Computed values

[DFT-HSE06] HfSiO4 [I41/amd], Y on Hf's site next to a vacancy of O, charge 0, spin 1/2, about Cs symmetry, nucleus: Y with 7 O at 2.17 to 2.36 Å, part of the defect, 3.66 Å from the atom with the most spin (remark: this charge is never the stable one; the isotropic part lacks core polarization): ⁸⁹Y hyperfine A-tensor eigenvalue of smallest magnitude = -8.19 MHz, yttrium-89 principal hyperfine coupling of intermediate magnitude = -8.47 MHz, largest-magnitude principal value of the ⁸⁹Y hyperfine tensor = -15.6 MHz